{"compound": "Sr2CuO2(CO3)", "space_group": "I-42m, No. 121", "method": "r2SCAN+U", "theoretical energy band gap [eV]": 1.06}
{"compound": "Sc2Pt5Zn", "space_group": "Pbam, No. 55", "method": "r²SCAN", "theoretical energy band gap [eV]": 0.00}
{"compound": "Nd3NiGaSe7", "space_group": "P63", "method": "HSE06", "remark": "4f levels left out", "theoretical energy band gap [eV]": 2.28}
{"compound": "CaCuPuSe3", "space_group": "Cmcm, No. 63", "method": "HSE06", "theoretical energy band gap [eV]": 1.45}
{"compound": "CsRbHfO3", "space_group": "C2/c, No. 15", "method": "r²SCAN", "theoretical energy band gap [eV]": 4.02}
{"compound": "IrV2S4", "space_group": "C2/m, No. 12", "method": "HSE06", "theoretical energy band gap [eV]": 0.52}
{"compound": "KMnSnI5", "space_group": "C2/c, No. 15", "method": "r2SCAN+U+rVV10", "theoretical energy band gap [eV]": 2.45}
{"compound": "Ca4Pd5As5", "space_group": "Cmcm, No. 63", "method": "HSE06", "theoretical energy band gap [eV]": 0.00}
{"compound": "Na5TlS4", "space_group": "P21/m, No. 11", "method": "HSE06", "theoretical energy band gap [eV]": 2.34}
{"compound": "calcium selenate", "space_group": "P6422, No. 181", "method": "HSE06", "theoretical energy band gap [eV]": 5.99}
{"compound": "Sr2SnS5", "space_group": "P21212, No. 18", "lab value": "Sr2SnS5 (monoclinic): band gap 2.38 eV", "method": "HSE06", "theoretical energy band gap [eV]": 2.27}
{"compound": "KScCrBr6", "space_group": "C2/c, No. 15", "method": "r2SCAN+U+rVV10", "theoretical energy band gap [eV]": 1.36}